Calculated properties

SCAN run on ScInN2 in R-3m finished: formation enthalpy = -1.0 eV atom⁻¹
PET-MAD-S 1.6 (machine-learned potential) run on RuIrAgCu in P3m1 finished: formation enthalpy = 0.2 eV atom⁻¹
r²SCAN run on HfTiB2 in P4/mmm finished: formation enthalpy = -0.4 eV atom⁻¹
PET-OMAD-S (machine-learned potential) run on Ti2NbAl5 in P4/mmm finished: formation enthalpy = -0.4 eV atom⁻¹
PET-OMAD-S (machine-learned potential) run on Mo6SiGe in Pm-3 finished: formation enthalpy = -0.3 eV atom⁻¹
PET-MAD-S 1.6 (machine-learned potential) run on HfTi3N4 in P4/mmm finished: formation enthalpy = -2.0 eV atom⁻¹
SevenNet-0 (machine-learned potential) run on NbCo2Al in P4/mmm finished: formation enthalpy = -0.4 eV atom⁻¹
GGA-PBEsol run on WSiC2 in P-4m2 finished: formation enthalpy = 0.3 eV atom⁻¹
GGA-PBEsol run on Ga3Pt in Pm-3n finished: formation enthalpy = -0.3 eV atom⁻¹
PET-OMat-S (machine-learned potential) run on LiCu2Ge in Fm-3m finished: formation enthalpy = -0.2 eV atom⁻¹
GGA-PBE run on Zr2TaB6 in R-3m finished: formation enthalpy = -0.9 eV atom⁻¹
PET-OMAD-S (machine-learned potential) run on CdZn2S3 in P3m1 finished: formation enthalpy = -0.7 eV atom⁻¹
PET-OMat-S (machine-learned potential) run on WMoRhAl5 in P4/mmm finished: formation enthalpy = -0.2 eV atom⁻¹
GGA-PBEsol run on HgMg2S3 in P3m1 finished: formation enthalpy = -1.0 eV atom⁻¹
GGA-PBE run on Hf3VN4 in Pm-3m (remark: not the ground state; doubtful: it includes the strain energy of another functional's geometry) finished: formation enthalpy = -1.7 eV atom⁻¹
PET-OMat-S (machine-learned potential) run on PbAg2S2 in P-3m1 finished: formation enthalpy = -0.2 eV atom⁻¹